{"compound": "HfZrSi2O8", "space_group": "I-4m2", "system": "-1.5% biaxial strain in the (001) plane", "method": "PBE0@PBE", "calculated band-gap energy [eV]": 7.93}
{"compound": "Al2B3InN6", "space_group": "Amm2, no. 38", "method": "LDA", "remark": "doubtful: it includes the strain energy of another functional's geometry", "formation enthalpy [eV/atom]": -0.84}
{"compound": "Cd2P2O7", "space_group": "C2/m", "method": "PW91", "mh* (harmonic average over directions) [mₑ]": 1.624}
{"compound": "O3ScTi", "space_group": "R-3c, no. 167", "system": "cell parameters taken from ScYO3", "method": "r2SCAN", "magnetization M [Bohr magnetons per atom]": 0.20}
{"compound": "O6Si2Ti", "space_group": "C2, no. 5", "system": "under biaxial strain of +1.6% in the (001) plane", "method": "PBEsol", "first-shell Si bond distance (max.) [Å]": 1.632, "strain perpendicular to the (001) plane [%]": -0.377}
{"compound": "WCo2Ni2Si7", "space_group": "R3m", "system": "-1% biaxial strain in the (0001) plane", "method": "PBEsol", "strain perpendicular to the (0001) plane [%]": 0.769}
{"compound": "As2Mg4O9", "space_group": "P-3c1, no. 165", "system": "under biaxial strain of -2.4% in the (0001) plane", "method": "HSE06+D3(BJ)", "remark": "doubtful: it includes the strain energy of another functional's geometry", "strain energy Es [meV atom⁻¹]": -12.40}
{"compound": "ordered Hf0.5Ti0.5", "space_group": "Pm-3m, no. 221", "method": "PBEsol", "theoretical density [g/cm³]": 9.951, "mean nearest-neighbor separation [Å]": 2.906, "lattice parameter a [Å]": 3.355, "shortest distance between titanium and a neighbouring atom [Å]": 2.906}